According to r2SCAN meta-GGA, Be₁₂SiB₆ [P1] has a density of 2.24 g/cc, a ΔE vs. competing phases of 15 meV atom⁻¹, a cohesive energy of 4.64 eV atom⁻¹ and a density of states at the Fermi level of 0.11 per eV per atom.
According to AMSET (on r²SCAN's bands), Sr₃Ca₆Sn₂GeS₁₂ [P3m1] (wavelength: 580, thickness: 500, diameter: 5, bias: 0, gap: HSE06, bands: semilocal) has an electron mobility (μe) in the PD of 93.4 cm²/(V s) and a hole mobility in the photodiode of 153.9 cm²/(V s).
According to r2SCAN meta-GGA, the (20-1) surface plane of Ga₂Se₅ [C2] has a surface energy of 0.0 J/m2.
At the r2SCAN meta-GGA level, TiTaNb₂ [Fm-3m] shows a cell volume per atom of 18 Å³/atom.
At the r²SCAN+rVV10 level, Pb₃Bi₃InTe₈ [R-3m] shows a density of 7.67 g/cc, a ΔE vs. competing phases of 98 meV atom⁻¹, a cohesive energy of 2.92 eV atom⁻¹ and a density of states at the Fermi level of 0.49 per eV per atom.
According to the Boltzmann equation for a metal (r²SCAN, scaled by Ziman's formula, with PBEsol's spin-orbit correction), MgHfH₄ [R-3m] (spin-orbit: if heavy) has a phonon contribution to the resistivity at 77 K from Ziman's formula with the r2SCAN functional and any spin-orbit coupling (SOC) correction of 2.58 uOhm cm.
At the HSE06 hybrid DFT level, MgTi₂Ta₂O₁₀ [P4₂/mnm] shows a calculated band gap Eg of 3.9 eV.
According to r2SCAN meta-GGA, BiScS3 [Pnma] has a cell volume per atom of 24 Å³/atom.
According to r2SCAN meta-GGA, MgWC₂ [R-3m] has a density of 8.89 g/cc, a cohesive energy of 5.99 eV atom⁻¹ and a density of states at the Fermi level of 0.187 per eV per atom.
At the r2SCAN meta-GGA level, elpasolite-type K₂LiFeF₆ shows a density of 3.33 g/cc, a ΔE vs. competing phases of -24 meV atom⁻¹ and a cohesive energy of 4.31 eV atom⁻¹.
According to r²SCAN+U, Zn₁₀Ni₃O₁₆ [P2/m] has a net magnetic moment μ of 0.0 Bohr magnetons per atom.
According to r2SCAN meta-GGA, the (21-31) surface plane of BaPt₃Zn₂ [P6/mmm] has a surface energy of 1.2 J/m2.
At the r2SCAN meta-GGA level, Ti₃Be₇Si₂ [C2/m] shows an E_form of -0.4 eV atom⁻¹.
According to Boltzmann equation in the hybrid HSE06, NdBiTeO6 [P212121] (temperature: 300) has an average κL at 300 K (HSE06, BTE) of 1.67 W/(m K), a LTC in the most thermally resistive direction at 300 K from the phonon Boltzmann equation at the HSE06 level of 1.59 W/(m K), a κL,max/κL,min at 300 K (HSE06, BTE) of 1.09, a mean frequency-normalised phonon linewidth at 300 K from HSE06 Boltzmann transport of 2.67 % and a κC/(κP + κC) at 300 K (phonon BTE, HSE06) of 23.56 %.
At the r2SCAN meta-GGA level, Cu₇AuAl₁₆ [Fm-3m] shows a density of 4.63 g/cc, a ΔE vs. competing phases of 5 meV atom⁻¹, a cohesive energy of 3.91 eV atom⁻¹ and a density of states at the Fermi level of 0.28 per eV per atom.
At the r2SCAN meta-GGA level, TiSn₄S₆ [Cc] shows a clamped-ion permittivity ε∞ computed with the r2SCAN functional of 8.09.
At the r2SCAN meta-GGA level, W3Al [Fm-3m] shows a current spin polarisation (positive for majority spin) of 0.00 %, an ωp,min over all directions of 5.82 eV, a maximum plasma frequency over all directions of 5.82 eV, a resistivity scaling figure of merit ρ0 × λ of 7.8 10⁻¹⁶ Ω m², a best-axis ρλ product of 7.8 10⁻¹⁶ Ω m² and a resistivity × electron MFP, worst axis of 7.8 10⁻¹⁶ Ω m².
According to r2SCAN meta-GGA, Dy₂IrAu [Fm-3m] has a phonon-limited resistivity at 300 K along the most conductive direction (r2SCAN) of 13.89 uOhm cm, a resistivity anisotropy ρ_max/ρ_min (r2SCAN) of 1.00, a phonon-limited resistivity at 77 K from the Ziman formula (r2SCAN) of 3.13 uOhm cm, a phonon-limited (1/ρ)(dρ/dT) at T = 300 K from r2SCAN of 0.340 % per K, a Drude mean free time of electrons at 300 K from the r2SCAN functional of 10.4 fs and a r2SCAN plasma frequency of 5.83 eV.
According to r²SCANh, Cs₄NaLu₃Ta₂O₁₂ [P2₁2₁2] has a net magnetic moment μ of 0.0 Bohr magnetons per atom.
According to r2SCAN meta-GGA, Pt₃SeS₂ [C2/c] has a bulk modulus of 133 GPa.
At the r²SCAN+rVV10 level, In₄Se₃ [Pnnm] shows a calculated band gap Eg of 0.4 eV. In experiments on it, the band gap is 0.64 eV (orthorhombic, direct).
According to r2SCAN meta-GGA, K₃Na₂AlGe₂S₈ [C2] has a BTE-calculated LTC along the a axis at 300 K using r2SCAN of 1.10 W/(m K), a component of the lattice thermal conductivity tensor along b at 300 K (DFT-r2SCAN, BTE) of 0.45 W/(m K), a κL along c at 300 K (r2SCAN-BTE) of 0.58 W/(m K), a phonon mean free path at 50% cumulative lattice thermal conductivity at 300 K (BTE, r2SCAN) of 11.6 nm, an isotopically pure average lattice thermal conductivity at 300 K (r2SCAN, BTE) of 0.74 W/(m K) and a four-phonon scattering fraction for heat-carrying modes at 300 K from the Boltzmann transport equation with r2SCAN of 12.8 %.
At the r2SCAN meta-GGA level, the (110) surface plane of YPtSi₃ [I4mm] shows a surface energy of 1.1 J/m2.
According to r2SCAN meta-GGA, Zr5Pb3 [P63/mcm] has a net magnetic moment μ of 0.0 Bohr magnetons per atom.